DFT results

CuGaTeS (#24) / DFT (r2SCAN) / bulk modulus: 66 GPa
YMn6Ge6 (#191) / DFT (r2SCAN) / bulk modulus: 132 GPa
Sc2SiTe (#141) / DFT (r2SCAN) / bulk modulus: 71 GPa
Ho2Ni5B4 (#12) / DFT (r2SCAN) / bulk modulus: 171 GPa
cadmium tetraphosphide (#14) / DFT (r2SCAN) / bulk modulus: 64 GPa
Zr2Zn (#139) / DFT (r2SCAN) / bulk modulus: 103 GPa
LaCoGe3 (#107) / r²SCAN+rVV10 / bulk modulus: 107 GPa
Mg2Ir2Ge (#71) / DFT (r2SCAN) / bulk modulus: 132 GPa
Sc3S (#63) / DFT (r2SCAN) / bulk modulus: 75 GPa
ordered BeSn0.5Si0.5P2 (#82) / DFT (r2SCAN) / bulk modulus: 88 GPa
CaLaMnNbO6 (#7) / DFT (r2SCAN) / bulk modulus: 150 GPa
Ni3Al7 (Im-3m) / DFT (PBEsol) / bulk modulus: 123 GPa